PET-MAD-S 1.6 (machine-learned potential) run on CaSnTe2 (P4/mmm) finished: Voigt–Reuss–Hill shear modulus = 24.58 GPa, Hill Young's modulus EH = 61.55 GPa, mixing enthalpy with respect to Fm-3m SnTe and Fm-3m CaTe = 10.93 meV per atom, ν (Hill average) = 0.252, longitudinal wave speed cL in a polycrystal = 3.738 km/s, isotropic aggregate VS = 2.151 km/s